First-principles data

crystal & space group & case & functional & remark & result \\
\hline
HfVSe$_{4}$ & P2$_{1}$/m & ↑↓↑↓ spin stacking of (010) planes & r2SCAN+D3(BJ) & doubtful: it includes the strain energy of another functional's geometry & energy relative to the ferromagnetic start 151.6 meV per V atom \\
Mn$_{2}$FeSn & P4/mmm & - & PBEsol & - & theoretical band gap 0.00 eV \\
Ti$_{4}$NbMoNi$_{2}$ & P4/mmm & - & SevenNet-l3i5 (machine-learned potential) & - & elastic constant C44 31.27 GPa; Poisson's ratio (Hill average) 0.426; longitudinal speed of sound in a polycrystal 5.243 km/s; transverse speed of sound in a polycrystal 1.882 km/s; elastic Debye temperature 256.8 K \\
Ca2Cu & Pnma & - & r2SCAN & - & density 2.751 g/cm³; mean distance to the nearest neighbour 3.035 Å; lattice constant a 8.203 Å; lattice constant b 4.093 Å; lattice constant c 10.34 Å; mean distance from the Cu site to its 10 nearest neighbours 3.310 Å \\